*MoHF₄ → *MoF₄ + *H over Mo(110) / RPBE//rev-vdW-DF2 (remark: this method puts whole depositions too far uphill) / reaction energy (each species adsorbed separately): -0.40 eV
*CHCHCHCHCH → *CHCHCHCHC + *H over Ru(0001) / r2SCAN+rVV10//rev-vdW-DF2 (remark: not checked against measurements) / reaction energy (each species adsorbed separately): -0.52 eV
α-cristobalite SiO₂(101) with 4.9 single Si-OH groups per nm², reaction O-Ta(NMe2)4* + H → O-Ta(NMe2)3* + HNMe2 (ligand's removal by a hydrogen atom; following O-H* + Ta(NMe2)5 → O-Ta(NMe2)4* + HNMe2; the grafted Ta is bonded to one O of the surface), 1.63 nm² cell / rev-vdW-DF2//r2SCAN+rVV10 (remark: not checked against measurements) / reaction energy (from the separated reactants to the separated products, at the best site found): -1.01 eV